## GaN<sub>8</sub>Sc<sub>5</sub>Y<sub>2</sub> (C222, no. 21), neutral vacancy on the Sc sublattice (site 1 of 4), 32 atoms per supercell, pure elements as reference
GGA-PBEsol results
defect formation energy: 8.4 eV

## CuIn<sub>5</sub>Se<sub>8</sub> (C2, no. 5), neutral vacancy on the In sublattice (site 2 of 4), 28 atoms per supercell, pure elements as reference
GGA-PBEsol results
remark: doubtful
defect formation energy: 3.2 eV

## MgTe<sub>3</sub>Zn<sub>2</sub> (I-4m2, no. 119), neutral vacancy on the Te sublattice (next to 4 Zn), 30 atoms per supercell, pure elements as reference
SevenNet-0 (machine-learned potential) results
defect formation energy: 2.6 eV

## AlHf<sub>2</sub>Zr (P4/mmm, no. 123), neutral Hf-on-Zr antisite, 32 atoms per supercell, pure elements as reference
vdW-DF-cx results
remark: doubtful: it includes the strain energy of another functional's geometry
defect formation energy: 0.1 eV

## Ge3Si2 (Imm2), neutral Ge interstitial, 30-atom cell, Ge-rich
rev-vdW-DF2 results
remark: doubtful: it includes the strain energy of another functional's geometry
defect formation energy: 3.9 eV

## InN<sub>8</sub>Sc<sub>6</sub>Y (P4/mmm, no. 123), neutral In-on-Sc antisite (site 2 of 3), 32 atoms per supercell, pure elements as reference
HSE results
remark: doubtful: it includes the strain energy of another functional's geometry
defect formation energy: 4.8 eV

## Ca6Mg2N (Fm-3m), neutral Ca interstitial, 36-atom cell, from the pure elements
HSE results
remark: doubtful: it includes the strain energy of another functional's geometry
defect formation energy: 2.8 eV

## AlPd<sub>4</sub>Sr<sub>2</sub>Zn<sub>3</sub> (P-4m2, no. 115), neutral vacancy on the Zn sublattice (5-fold site), 30 atoms per supercell, pure elements as reference
PET-OMat-S (machine-learned potential) results
defect formation energy: 1.2 eV